At the TM level, NbZrN2 in P4/mmm (remark: doubtful: the cell and its end members may not have kept one structure) shows an enthalpy of mixing ΔH_mix from the Fm-3m end members ZrN and NbN of 19.52 meV/atom.